Calculations on the (110) surface of InGaBi2 [I-42d] (6.9 Å film) with BEEF-vdW (remark: doubtful: it includes the strain energy of another functional's geometry) yield a surface energy of 0.30 J/m².

With PET-OMat-S (machine-learned potential), we obtain for the (001) surface of Ta2WO6 [P42/mnm] (4.2 Å film) a surface energy of 1.82 J/m².

With TPSS, we obtain for a (10-10) slab of KBiS2 (potassium bismuth sulfide) [P-3m1, No. 164] (thickness t = 7.0 Å) (remark: doubtful: it includes the strain energy of another functional's geometry) a surface energy of 0.25 J/m².

With PBEsol, we obtain for the (010) Nb5Ge surface [Cmmm, No. 65] (thickness t = 13.5 Å) a surface energy of 2.76 J/m².

With PET-OMat-S (machine-learned potential), we obtain for the (100) Fe4YSi2 surface [P4_2/mnm, No. 136] (thickness t = 7.0 Å) a surface energy of 2.03 J/m².

With HSE06, we obtain for the (11-20) In5NAs3Sb surface [R3m, No. 160] (thickness t = 8.4 Å) (remark: doubtful: it includes the strain energy of another functional's geometry) a surface energy of 0.26 J/m².

Calculations on the (110) Cu2NiCo2 surface [I4mm, No. 107] (thickness t = 5.2 Å) with HSE06 (remark: doubtful: it includes the strain energy of another functional's geometry) yield a surface energy of 1.47 J/m².

Calculations on the (100) surface of Cd5SeTe4 [I-4m2] (9.1 Å film) with MACE-MPA-0 (machine-learned potential) yield a surface energy of 0.17 J/m².

Calculations on the (010) ZnNiRh4 surface [C2/m, No. 12] (thickness t = 7.9 Å) with HSE06 (remark: doubtful: it includes the strain energy of another functional's geometry) yield a surface energy of 2.46 J/m².

With r²SCAN, we obtain for the (010) Ga2CoZr surface [Cmcm, No. 63] (thickness t = 9.4 Å) a surface energy of 1.78 J/m².

Calculations on the (10-10) Pt2YGe surface [P6_3/mmc, No. 194] (thickness t = 15.0 Å) with r²SCAN yield a surface energy of 1.78 J/m².

With r²SCAN-L, we obtain for the (0001) surface of Mg3YZn3 [P63/m] (6.8 Å film) (remark: doubtful: it includes the strain energy of another functional's geometry) a surface energy of 0.95 J/m².

Calculations on the (11-20) ordered CdSe0.75Te0.25 surface [R3m, No. 160] (thickness t = 10.9 Å) with r²SCAN yield a surface energy of 0.31 J/m².

Calculations on the (110) surface of chalcopyrite AgInSe2 [I-42d] (8.6 Å film) with PBEsol yield a surface energy of 0.33 J/m².

With PBEsol, we obtain for the (010) surface of BaMg5Pt2 [Immm] (4.1 Å film) a surface energy of 0.82 J/m².

With r²SCAN+D3(BJ), we obtain for the (10-10) surface of Zn2Al7 [P-31m] (8.5 Å film) a surface energy of 1.19 J/m².

Calculations on the (010) Bi5Sb7 surface [Cm, No. 8] (thickness t = 6.6 Å) with HSE06 (remark: doubtful: it includes the strain energy of another functional's geometry) yield a surface energy of 0.46 J/m².

With r²SCAN, we obtain for the (11-20) Ga2Zn2YSr surface [P-3m1, No. 164] (thickness t = 6.7 Å) a surface energy of 1.25 J/m².

With PET-OMAD-S (machine-learned potential), we obtain for the (100) MoTa4C4 surface [I4/m, No. 87] (thickness t = 10.4 Å) a surface energy of 2.76 J/m².

Calculations on the (11-20) surface of SrCa3Cu4 [P3m1] (10.4 Å film) with r²SCAN yield a surface energy of 0.79 J/m².

Calculations on the (001) anti-PbCl2-type rubidium telluride surface (thickness t = 10.9 Å) with WC (remark: doubtful: it includes the strain energy of another functional's geometry) yield a surface energy of 0.21 J/m².

With LDA, we obtain for the (10-10) MnTiBa2Se6 surface [P-3m1, No. 164] (thickness t = 18.0 Å) (remark: not the ground state; doubtful: it includes the strain energy of another functional's geometry) a surface energy of 0.42 J/m².

With HSE12+SOC, we obtain for the (11-20) surface of KNaHg2Br6 [R-3] (10.7 Å film) (remark: doubtful: it includes the strain energy of another functional's geometry) a surface energy of 0.01 J/m².

Calculations on the (100) NiScC2 surface [P4/nmm, No. 129] (thickness t = 6.7 Å) with MACE-MPA-0 (machine-learned potential) yield a surface energy of 1.74 J/m².